Simulation summary

formula	space group	case	method	remark	E_f [eV]
Ag5ZnIn	P4/mmm, tetragonal	neutral zinc-site vacancy, 28-atom supercell, referenced to the pure elements	HSE06	doubtful: it includes the strain energy of another functional's geometry	0.47
Rb4NiO4	C2/m	neutral Ni vacancy, 36-atom cell, from the pure elements	r2SCAN	doubtful: it includes the strain energy of another functional's geometry	5.76
Hf4NbZn5	P4/mmm	neutral Nb-on-Zn antisite (site 2 of 3), 40-atom cell, from the pure elements	PET-OMAD-S (machine-learned potential)	-	0.14
Cs3MnCl5	I4/mcm, tetragonal	neutral chlorine interstitial, 36-atom supercell, referenced to the pure elements	PBEsol	-	-0.55
Ti3Ir4In	P4/mmm	neutral Ti vacancy (site 3 of 3), 32-atom cell, from the pure elements	PET-OMat-S (machine-learned potential)	-	2.98
GaAl4B3P8	Cm, monoclinic	neutral gallium interstitial, 32-atom supercell, referenced to the pure elements	r2SCAN+rVV10	-	3.32
Zr2Pt3Si4	P21/c, monoclinic	neutral silicon-site vacancy (11-fold site), 36-atom supercell, referenced to the pure elements	HSE06	doubtful: it includes the strain energy of another functional's geometry	1.44
CdZnSeTe	P1	neutral Zn vacancy (site 1 of 4), 32-atom cell, from the pure elements	PBEsol+D3(BJ)	doubtful: it includes the strain energy of another functional's geometry	2.28
Mg3ScNi4	P4/mmm, tetragonal	neutral scandium-site vacancy, 32-atom supercell, referenced to the pure elements	LDA	doubtful: it includes the strain energy of another functional's geometry	4.09
Cd5SSe3Te	Cm	neutral S-on-Se antisite (site 2 of 3), 30-atom cell, from the pure elements	HSE06	-	0.03
Ba6SSe3Te2	C2/m, monoclinic	neutral barium interstitial, 36-atom supercell, referenced to the pure elements	PBEsol	-	1.99
La2Ru3Co	R-3m, rhombohedral	neutral ruthenium-on-lanthanum antisite, 24-atom supercell, referenced to the pure elements	PET-OMat-S (machine-learned potential)	-	2.46